DFT results

r²SCAN+rVV10 predicts that BaGeC (Immm) has a mass per unit volume of 5.05 g cm⁻³, an E_compound − E_competing phases of -11 meV per atom, a cohesive energy per atom of 5.18 eV atom⁻¹ and a Fermi-level density of states of 0.24 per eV per atom.
r2SCAN predicts that a neutral selenium vacancy in Ba10As2Se7 (P21/c) has a net moment change per monovacancy (ΔM_vac) of 0.03 Bohr magnetons.
r2SCAN predicts that ZrIrGa2 (Cmcm) has a formation energy per atom of -0.8 eV atom⁻¹.
r2SCAN gives Zn47Cr15Zr2N64 (zinc chromium zirconium nitride) (Cm) an average volume per atom of 11 Å³/atom.
r2SCAN predicts that the (0001) surface of Gd5Si3O12N (P63/m) has an E_vac − E_VBM of 3.5 eV.
r2SCAN gives LuScMg4Rh4 intermetallic (Amm2) a magnetization M of 0.0 Bohr magnetons per atom.
r²SCAN+rVV10 gives Li2Mo2O7 (P-1) an average volume per atom of 13 Å³/atom.
r²SCAN+U predicts that LiZn5Ni24O30 (C2/m) has an average volume per atom of 9 Å³/atom.
r²SCAN+rVV10 gives RaSmCdPSe2 (Pnma) a bulk modulus of 49 GPa.
r2SCAN gives the (001) face of CaYGe3 (calcium yttrium germanide) (Pmmn) a specific surface energy of 0.5 J m-2.
r2SCAN predicts that BeS (beryllium sulfide) (Cc) has a rigidity modulus of 55 GPa.
derived from HSE06, and from the study of a defect (r²SCAN, against HSE06's band edges) gives the hydrogen interstitial in SrLaGaO4 (strontium lanthanum gallate) (Cmcm) a formation energy of H⁺ with the Fermi level at the H donor level of 1.58 eV.
r²SCAN+rVV10 gives BaYb4Te5 (barium ytterbium telluride) (R-3m) a formation energy per atom of -1.9 eV atom⁻¹.
HSE06 predicts that LuAg3Sc2S6 (lutetium silver scandium sulfide) (P31m) has a calculated minimum direct band gap of 3.01 eV and a calculated Eg^SOC of 2.57 eV.
r2SCAN gives SrTaO3 (Pnma) a rigidity modulus of 75 GPa and a modulus of elasticity of 198 GPa.
r²SCAN+U predicts that the (21-31) face of Sc3MoO6 (scandium molybdenum oxide) (R-3) has a specific surface energy of 1.4 J m-2.